Calculations on substitutional Na in α-tungsten (1 in 32) with r2SCAN+SOC yield a DOS within ~0.4 eV of E$_{F}$ of 0.386 states/eV per atom. With HISS, we obtain for a neutral vacancy on the Rh sublattice in tetragonal Sc$_{3}$RhAu$_{2}$ [P4/mmm] (24-atom cell) a DOS within ~0.4 eV of E$_{F}$ of 0.494 states/eV per atom. With HSEsol, we obtain for a neutral Zr-on-Bi antisite defect in trigonal Hf$_{3}$Zr$_{3}$VBi$_{2}$ [P31m] (27-atom cell) (remark: doubtful: the average over energy may be far from the value at the Fermi level itself, and can even change the other way) a DOS within ~0.4 eV of E$_{F}$ of 0.659 states/eV per atom. Calculations on a neutral vacancy on the Rh sublattice (site 1 of 2) in tetragonal Rh$_{4}$PtAl$_{5}$ [P4/mmm] (40-atom cell) with HSE12s yield a DOS within ~0.4 eV of E$_{F}$ of 0.245 states/eV per atom. With HSE06 hybrid DFT, we obtain for vanadium replacing Ti in tetragonal TiNb$_{2}$Mo$_{5}$ [I4/mmm] (1 in 4) a DOS within ~0.4 eV of E$_{F}$ of 0.599 states/eV per atom. With r2SCAN meta-GGA, we obtain for trigonal Zr$_{6}$N$_{6}$Te$_{2}$S [P$\bar{3}$1m] a DOS within ~0.4 eV of E$_{F}$ of 0.049 states/eV per atom. With GGA-PBEsol, we obtain for tetragonal MnFeAl$_{2}$ [I$\bar{4}$m2] a DOS within ~0.4 eV of E$_{F}$ of 0.755 states/eV per atom, a spin polarization P close to the Fermi level of -34.97 % and a largest single-site spin moment (m$_{max}$) of 2.502 μB. With vdW-DF3-opt1, we obtain for tetragonal Hf$_{6}$InAl [P4/mmm] a DOS within ~0.4 eV of E$_{F}$ of 0.798 states/eV per atom. Calculations on vanadium replacing Al in B2 cobalt aluminide (1 in 16) with GGA-PBEsol yield a DOS within ~0.4 eV of E$_{F}$ of 0.642 states/eV per atom. With GGA-PBEsol, we obtain for B replacing C (next to 2 Hf and 4 Ta) in tetragonal tetratantalum hafnium pentacarbide [I4/m] (1 in 15) a DOS within ~0.4 eV of E$_{F}$ of 0.296 states/eV per atom. Calculations on cubic HfZrZn$_{4}$ [F$\bar{4}$3m] with r2SCAN-L yield a DOS within ~0.4 eV of E$_{F}$ of 0.956 states/eV per atom. With HSE06 hybrid DFT, we obtain for Tl substituting for Al in Y4RhAl [F-43m] (1 in 4) a DOS within ~0.4 eV of E$_{F}$ of 0.600 states/eV per atom. With rev-vdW-DF2, we obtain for hexagonal ruthenium monoboride [P$\bar{6}$m2] a DOS within ~0.4 eV of E$_{F}$ of 0.312 states/eV per atom. With r2SCAN meta-GGA, we obtain for tetragonal Pd$_{8}$Al$_{7}$Ga [I4/mmm] (close pair) a DOS within ~0.4 eV of E$_{F}$ of 0.322 states/eV per atom and a pair interaction energy (negative = attractive) of -0.006 eV. With rMS-RPBEl, we obtain for orthorhombic HfFeB$_{4}$ [Cmmm] a DOS within ~0.4 eV of E$_{F}$ of 0.312 states/eV per atom. Calculations on Nb substituting for Ta in HfZrTaSi6 [P2] (1 in 4) with GGA-PBEsol yield a DOS within ~0.4 eV of E$_{F}$ of 0.286 states/eV per atom.